DFT results

Crystal	Symmetry	Method	Remark	Result
NaO₃Ru	No. 167	r2SCAN meta-GGA	-	largest atomic moment 1.29 μB; magnetisation 0.00 T; lead of parallel spins over the best other order -171 meV per magnetic atom
Cu2SnO5	P63/mmc	r2SCAN+rVV10	-	largest atomic moment 0.84 μB; magnetisation 0.00 T; lead of parallel spins over the best other order -62 meV per magnetic atom
Mn₃V₂	No. 12	r2SCAN meta-GGA	-	largest atomic moment 3.27 μB; magnetisation 0.00 T; size of the spin polarisation at Fermi level 0.00 %
Fe₃InO₆	No. 206	r2SCAN+U	-	largest atomic moment 3.96 μB; magnetisation 0.00 T; lead of parallel spins over the best other order -107 meV per magnetic atom
FeIMnSe₂	No. 12	r2SCAN+rVV10	-	largest atomic moment 4.35 μB; magnetisation 0.00 T; lead of parallel spins over the best other order -245 meV per magnetic atom
V2MoS6	P63/mmc	r2SCAN+rVV10	the magnetic order is undecided	largest atomic moment 0.90 μB; magnetisation 0.00 T; size of the spin polarisation at Fermi level 0.00 %; lead of parallel spins over the best other order -1 meV per magnetic atom
CaCrSb	Pnma	r2SCAN+rVV10	-	largest atomic moment 3.88 μB; magnetisation 0.00 T; lead of parallel spins over the best other order -195 meV per magnetic atom
CoIBr	I212121	r2SCAN+rVV10	-	largest atomic moment 2.40 μB; magnetisation 0.00 T; lead of parallel spins over the best other order -46 meV per magnetic atom
Fe₃GaO₆	No. 146	HSE06 hybrid DFT	-	largest atomic moment 3.97 μB; magnetisation 0.58 T; lead of parallel spins over the best other order -160 meV per magnetic atom
Ni2InAlO5	C2/m	r2SCAN+U	-	largest atomic moment 1.74 μB; magnetisation 0.00 T; lead of parallel spins over the best other order -55 meV per magnetic atom
Mn₃O₄Sr	No. 4	r2SCAN+U	-	largest atomic moment 4.05 μB; magnetisation 0.00 T; lead of parallel spins over the best other order -118 meV per magnetic atom
IrNi₂O₅	No. 9	r2SCAN+U	-	largest atomic moment 1.56 μB; magnetisation 0.14 T